{"compound": "reaction Si₃H₈* → SiH₃SiHSiH₃* + H* on Si-terminated IrSi(011) (axes b < a < c) precovered with 8.9 Cl per nm²", "system": "1.57 nm² surface supercell", "method": "optB88-vdW//rev-vdW-DF2", "remark": "the same calculation in rev-vdW-DF2 missed its lab check on clean surfaces' barriers; the layer rearranges into a higher form than its reference, and a lower one may exist", "reverse reaction barrier with respect to separately adsorbed products [eV]": 1.19}
{"compound": "Si₂H₆* → SiH₃SiH₂* + H* step on Si-terminated t-MoSi₂(112) at a C₆H₆ precoverage of 1.8 nm⁻²", "system": "1.65 nm² surface supercell", "method": "RPBE//rev-vdW-DF2", "remark": "an adsorbed state may be short-lived; DFT didn't follow the whole path", "reverse reaction barrier with respect to separately adsorbed products [eV]": 1.18}
{"compound": "reaction Al(CH₃)₃* → Al(CH₃)₂* + CH₃* on Al-terminated Al₃Ta(110) whose surface already holds 8.6 CH₃O per nm²", "system": "1.4 nm² surface supercell", "method": "optB88-vdW//rev-vdW-DF2", "remark": "the same calculation in rev-vdW-DF2 missed its lab check on clean surfaces' barriers; the surface itself rearranges; the layer rearranges into a higher form than its reference, and a lower one may exist; an adsorbed state may be short-lived; the layer has a lower arrangement that the search missed; the saddle has no imaginary mode on a rigid slab; getting through the layer probably has a higher barrier", "reverse reaction barrier with respect to separately adsorbed products [eV]": 2.25}
{"compound": "bond-breaking step CH₃CH₂I* → CH₂CH₂I* + hydrogen adatom on ruthenium (0001) with a preadsorbed CH₂CHCHCH₂ density of 2.0 nm⁻²", "system": "1.02 nm² surface supercell", "method": "RPBE//rev-vdW-DF2", "remark": "an adsorbed state may be short-lived; the saddle is mainly another motion than the bond's breaking; further bonds break past the saddle; the top lies below the separated reactants or products", "reverse reaction barrier with respect to separately adsorbed products [eV]": -0.29}
{"compound": "surface reaction CHC(ads) → CH(ads) + C(ads) on nitrogen-covered Ir(111) (5.8 N atoms/nm²)", "system": "1.03 nm² surface supercell", "method": "optB88-vdW//rev-vdW-DF2", "remark": "the same calculation in rev-vdW-DF2 missed its lab check on clean surfaces' barriers", "reverse reaction barrier with respect to separately adsorbed products [eV]": 1.25}
{"compound": "bond-breaking step N₂O* → N₂* + oxygen adatom on molybdenum (110) with a preadsorbed CH₂CHCH₂ density of 2.7 nm⁻²", "system": "1.12 nm² surface supercell", "method": "r2SCAN+rVV10//rev-vdW-DF2", "remark": "the same calculation in rev-vdW-DF2 missed its lab check on clean surfaces' barriers", "reverse reaction barrier with respect to separately adsorbed products [eV]": 3.30, "transition-state energy relative to the gas-phase reactant [eV]": -3.44}
{"compound": "elementary step AlH(CH₃)₂* → Al(CH₃)₂* + H* on the Al-terminated (001) surface of θ-phase CuAl₂ at a preadsorbed I coverage of 6.8 nm⁻²", "system": "1.46 nm² surface supercell", "method": "optB88-vdW//rev-vdW-DF2", "remark": "the same calculation in rev-vdW-DF2 missed its lab check on clean surfaces' barriers; the surface itself rearranges; the layer rearranges into a higher form than its reference, and a lower one may exist", "reverse reaction barrier with respect to separately adsorbed products [eV]": 1.07}
{"compound": "reaction Si3H8* → SiH3SiHSiH3* + H* on Si-terminated MnP-type RhSi(011) (axes b < a < c) precovered with 4.4 PF3 per nm²", "system": "1.58 nm² surface supercell", "method": "RPBE//rev-vdW-DF2", "remark": "an adsorbed state may be short-lived", "reverse reaction barrier with respect to separately adsorbed products [eV]": 0.23}
{"compound": "the reaction SiHCl3* → SiHCl2* + Cl* on Co/Si-terminated CoSi(100) precovered with 8.5 Cl per nm²", "system": "1.17 nm² cell", "method": "rev-vdW-DF2", "remark": "this method missed its lab check on clean surfaces' barriers; the surface itself rearranges; the layer rearranges into a higher form than its reference, and a lower one may exist; the saddle has no imaginary mode on a rigid slab", "reverse reaction barrier with respect to separately adsorbed products [eV]": 0.58}
{"compound": "reaction SiH₃Cl* → SiH₃* + Cl* on Si-terminated PtSi(011) (axes b < a < c) precovered with 5.1 F per nm²", "system": "1.58 nm² surface supercell", "method": "rev-vdW-DF2", "remark": "this method missed its lab check on clean surfaces' barriers; the surface itself rearranges; the layer rearranges into a higher form than its reference, and a lower one may exist", "reverse reaction barrier with respect to separately adsorbed products [eV]": 1.24}
{"compound": "reaction Si₃H₈* → SiH₃SiH₂* + SiH₃* on Si-terminated NiSi₂(111) whose surface already holds 1.7 PF₃ per nm²", "system": "1.15 nm² surface supercell", "method": "optB88-vdW//rev-vdW-DF2", "remark": "the same calculation in rev-vdW-DF2 missed its lab check on clean surfaces' barriers; an adsorbed state may be short-lived; only an estimate, as no saddle converged", "reverse reaction barrier with respect to separately adsorbed products [eV]": 2.04}
{"compound": "reaction NiCl* → Ni* + Cl* on Ni-terminated δ-Ni2Si(100) (axes b < a < c) precovered with 15.3 Si per nm²", "system": "1.05 nm² surface supercell", "method": "optB88-vdW//rev-vdW-DF2", "remark": "the same calculation in rev-vdW-DF2 missed its lab check on clean surfaces' barriers; the barrier may be far too high, as the path may not begin at the reactant's lowest pose", "reverse reaction barrier with respect to separately adsorbed products [eV]": 0.80, "change in transition-state energy from the clean surface, with both energies relative to the gas [eV]": 0.24}
{"compound": "surface reaction CO(ads) → C(ads) + O(ads) on Ni/Si-terminated NiSi(111) with 8.6 CO per nm² coadsorbed", "system": "1.16 nm² surface supercell", "method": "RPBE//rev-vdW-DF2", "remark": "the surface itself rearranges; the layer rearranges into a higher form than its reference, and a lower one may exist; the barrier may be far too high, as the path may not begin at the reactant's lowest pose", "reverse reaction barrier with respect to separately adsorbed products [eV]": 2.53}
{"compound": "the reaction CoH(PF3)4* → Co(PF3)4* + H* on Si-terminated CoSi2(111) precovered with 6.1 Si per nm²", "system": "1.49 nm² cell", "method": "optB88-vdW//rev-vdW-DF2", "remark": "the same calculation in rev-vdW-DF2 missed its lab check on clean surfaces' barriers; the surface itself rearranges; the barrier may be too low, as DFT didn't follow the whole path", "reverse reaction barrier with respect to separately adsorbed products [eV]": 1.40}
{"compound": "the reaction WCl6* + Si* → WCl5* + SiCl* on Si-terminated tetragonal WSi2(112) precovered with 14.5 Si per nm²", "system": "1.24 nm² cell", "method": "rev-vdW-DF2", "remark": "this method missed its lab check on clean surfaces' barriers; the surface itself rearranges; the layer rearranges into a lower form than its reference; the search may have missed a lower arrangement of the layer", "reverse reaction barrier with respect to separately adsorbed products [eV]": 2.48}